Calculated properties

Hf₃ZrP₃O (space group Imma, no. 74); DFT-r2SCAN; mean interatomic distance between hafnium and its 6 nearest neighbouring atoms: 2.543 Å
Cd4Hf3SnO12 (space group P-1); DFT-r2SCAN; mean interatomic distance between hafnium and its 6 nearest neighbouring atoms: 2.078 Å
Hf₅ZrSe₈ (space group P1, no. 1); DFT-r2SCAN; mean interatomic distance between hafnium and its 6 nearest neighbouring atoms: 2.721 Å
Hf₂TiMoC₂N₂ (space group C2, no. 5); DFT-r2SCAN; mean interatomic distance between hafnium and its 6 nearest neighbouring atoms: 2.227 Å